First-principles data

14H-SiC [P3m1], -1.6% biaxial strain in the (0001) plane by DFT-PBEsol -> mh* (harmonic average over directions) 0.751 m₀, average in-plane stress (tensile positive) -10.18 GPa [experimental value: unstrained SiC (phase not stated): hole mass = 1 m_e (mean value)]
Sc5InN6 [#10], uniaxial strain ∥ [010]: +1% by DFT-PBE -> mh* (harmonic average over directions) 0.457 m₀, strain energy 1.256 meV/atom, longitudinal stress in uniaxial tension (+) or compression (−) 3.437 GPa
Na5Sb5P6H2 [#8], +3% shear, axes [100] and [010] by DFT-PBE -> mh* (harmonic average over directions) 0.726 m₀, strain energy 0.742 meV/atom, shearing stress 0.333 GPa
Hf3ZrO8 [#111], uniaxial strain ∥ [001]: -3% by DFT (LDA) (remark: doubtful) -> mh* (harmonic average over directions) 1.642 m₀